Simulation summary

1. reaction Ir(acac)(CO)2(g) + 3 H2O(g) → Ir(s) + 7 CO(g) + 13/2 H2(g), acac: acetylacetonate: ωB97M(2) with measured sublimation enthalpies (remark: the same calculation in ωB97M-V missed its lab check) reaction enthalpy ΔH at T = 298 K 7.07 eV